compound & space group & case & theory & remark & result \\
\hline
GaN:Be,Zr (4.17 and 4.17 cat%, respectively), layered hexagonal structure with the layers fixed flat & - & fully relaxed, single Ga$_{44}$Be$_{2}$Zr$_{2}$N$_{48}$ SQS & DFT-LDA & not checked against measurements & ΔE vs. wurtzite (B4) 423.6 meV per formula unit \\
h-BN & - & B$_\text{N}$-Si$_\text{B}$ associate, at the measured lattice, charge 0, spin 1/2, about Cs symmetry, nucleus: N with 3 B at 1.44 to 1.45 Å, 2.92 Å from the atom with the most spin, mean of 2 alike & hybrid DFT (HSE06) & - & isotropic hyperfine parameter A$_{iso}$ of ¹⁴N 6.59 MHz; dipolar hyperfine coupling T of ¹⁴N (A∥ = A$_{iso}$ + 2T) 1.79 MHz; ¹⁴N NQCC -0.10 MHz; Voronoi spin population of the atom 0.035 electrons; spin-up minus spin-down s occupation in the atom's PAW sphere 0.003 electrons; integrated p spin density inside the atomic PAW sphere 0.021 electrons \\
gaseous Pt2(CO)2Cl4 in the saturated vapor over solid Pt2(CO)2Cl4 & - & molecular solid crystallizing in P42/m, primitive cell containing 2 formula units & r2SCAN-D4//rev-vdW-DF2 & the same calculation in rev-vdW-DF2 missed its lab check on differences between like compounds; melting and decomposition are ignored; this method overstates metal-organics' vapor pressures, on average over tenfold & vapour-phase mole fraction at the temperature where the vapour pressure reaches 1 Torr 1 \\
In-Ga-Zn oxide (amorphous, 2:1:3 metal atomic ratio) & - & Zn atom (bonded to 5 O; to 4 O without the defect; 2.56 Å from the defect) at interstitial H (charge -1; as a hydroxyl; nearest metals Ga at 2.3 Å, Zn at 2.6 Å, Ga at 2.6 Å, In at 2.8 Å and In at 2.8 Å) & DFT (r2SCAN) & such values missed their lab check; a learned potential made the glass; metals trap two of the electrons, and in HSE06 such forms are almost never as stable as charge +1; includes a lasting rearrangement of the glass & zinc-67 quadrupolar coupling C_Q 15.8 MHz; electric field gradient asymmetry parameter 0.43 \\
beta-Ga2O3 & C2/m & S on O's site next to interstitial H, on the O site with 3 Ga neighbours at a mean 1.91 Å, net spin 1 μB at charge +2 and 0 μB at charge +1 & DFT (r2SCAN) & one charge is never the lowest (negative U); the pair isn't bound at some charges & ΔQ (+2/+1) 2.39 amu^½ Å; max. atomic displacement, +2/+1 0.18 Å \\
near-interfacial V_O in an amorphous HfO$_{2}$/In$_{2}$O$_{3}$ bilayer, both layers amorphous & - & site in the amorphous In$_{2}$O$_{3}$ film, 0.6 Å off interface 1, bonds to 1 hafnium and 2 indium & DFT (r2SCAN) & one site in one model; shallow levels aren't counted; a lower state of another sort isn't counted; a lower structure may be missing & q for E$_{VBM}$ ≤ E$_{F}$ ≤ E$_{CBM}$ in a-In$_{2}$O$_{3}$ 2 e \\
interstitial H in amorphous Sn-Zn-O with an Sn/Zn atomic ratio of 2/1 & - & q = -1, O–H configuration, O bonds to Zn/Sn/Zn of 2.10/2.14/2.32 Å, second-shortest H–O distance 2.55 Å & DFT (r2SCAN) & a learned potential made the glass; this method's wavenumbers just missed their lab check & harmonic O-H stretching frequency 3698 cm⁻¹; interatomic distance of the O–H bond 0.969 Å; Bader charge of H 0.56 e \\
In-Ga-Zn oxide (amorphous, 10:1:1 metal atomic ratio) & - & Zn atom (bonded to 4 O; 3.80 Å from the defect) at an O vacancy holding one H (charge +1; as H on metal; the missing O was bonded to 3 In and 1 Ga; nearest metals Ga at 1.8 Å, In at 2.2 Å, In at 2.5 Å, In at 2.8 Å and In at 3.6 Å) & DFT (r2SCAN) & not checked against measurements; a learned potential made the glass; the structure isn't a minimum in HSE06; without the cell's charged background, about 0.2 eV higher per unit of positive charge; with the core hole its sign may differ & Zn 1s binding energy shift without final-state effects, relative to the Zn average in the defect-free film 0.22 eV; initial-state chemical shift of the Zn 1s XPS binding energy from the same atom's defect-free value -0.12 eV \\